Calculated properties

Calculations on electron-impact ion-pair formation from gas-phase CuFCl giving CuCl⁺ and F⁻ with ωB97M-V//ωB97X-D3(BJ) (remark: not checked against measurements) yield a reaction threshold energy from thermochemistry at 0 K of 10.02 eV.